formula & space group & case & method & remark & log10 of the vacancy-to-host-atom ratio at which half of the iodine is trapped at 100 °C & log10 of the vacancy-to-host-atom ratio at which half of the iodine is trapped at 400 °C & log10 of the vacancy-to-host-atom ratio at which half of the iodine is trapped at 800 °C \\
\hline
Al3Ti & I4/mmm & I trapped at a vacancy of Al, the lowest of the inequivalent Al sites & PBEsol on rescaled r2SCAN geometries & not checked against measurements; the lowest interstitial has a host atom off its site, which may take a high barrier to reach; a lower, broken-up form of the interstitial isn't counted; includes the vacancy's move to another kind of site & -74.3 & -41.3 & -26.0 \\
Ni & Fm-3m & I trapped at a vacancy, ferromagnetic & r2SCAN on rescaled RPBE geometries & not checked against measurements; the lowest interstitial has a host atom off its site, which may take a high barrier to reach; in the undisturbed crystal it would dissolve less, bind to vacancies more strongly and perhaps move faster; the small cell strains the interstitial, raising its energy; this functional tends to overestimate metals' moments & -83.2 & -45.5 & -28.0 \\
TiSi & Pnma & I trapped at a vacancy of Ti & PBEsol on rescaled r2SCAN geometries & not checked against measurements; the lowest interstitial has a host atom off its site, which may take a high barrier to reach; in the undisturbed crystal it would dissolve less, bind to vacancies much more strongly and perhaps move faster; the small cell strains the interstitial, raising its energy & -72.5 & -40.1 & -25.1 \\